Task: estimate the WC result for rhombohedral LuBiO$_{3}$ (R$\bar{3}$, No. 148).
Answer: computed smallest valence-to-conduction band gap at the same k-point 2.540 eV

Q: What does BEEF-vdW give for Cs2GeCl5I (I4mm)?
A: The computed smallest valence-to-conduction band gap at the same k-point is 1.078 eV.

Task: estimate the DFT-PBEsol result for trigonal LaHfNbO$_{6}$ (P$\bar{3}$1c, No. 163).
Answer: computed smallest valence-to-conduction band gap at the same k-point 3.826 eV

Q: What does SOGGA give for KLaS2 (R-3m)?
A: The computed smallest valence-to-conduction band gap at the same k-point is 2.731 eV.

Task: estimate the r²SCAN+SOC result for wolframite InTaO$_{4}$ (P2/c, No. 13) (uniaxial strain ε = +0.5% along [010]).
Answer: computed smallest valence-to-conduction band gap at the same k-point 4.444 eV

Task: estimate the hybrid DFT (HSE06) result for wurtzite-derived Zn$_{2}$PN$_{3}$ ((010) in-plane biaxial strain of +2%).
Answer: computed smallest valence-to-conduction band gap at the same k-point 4.763 eV

Q: What does DFT-PBEsol give for tetragonal SrCaZn$_{2}$Cl$_{8}$ (I$\bar{4}$, No. 82) (+1.8% shear, axes [001] and [110])?
A: The computed smallest valence-to-conduction band gap at the same k-point is 4.368 eV.

Task: estimate the HISS+SOC result for CaMg3Ta2N6 (P1) (on the lattice of CaMg3As2N6).
Answer: computed smallest valence-to-conduction band gap at the same k-point 4.804 eV

Task: estimate the TPSSh result for orthorhombic La$_{2}$SeO$_{5}$ (Aem2, No. 39) (P = 4 GPa).
Answer: computed smallest valence-to-conduction band gap at the same k-point 4.276 eV

Q: What does HISS give for Cd3ZnSeTe3 (R3m)?
A: The computed smallest valence-to-conduction band gap at the same k-point is 1.638 eV.

Q: What does evGW@r²SCAN give for Na2HgBr2I2 (P1)?
A: The computed smallest valence-to-conduction band gap at the same k-point is 5.454 eV.

Task: estimate the DD-r²SCANH result for trigonal K$_{2}$CuIrH$_{6}$ (P$\bar{3}$m1, No. 164).
Answer: computed smallest valence-to-conduction band gap at the same k-point 4.518 eV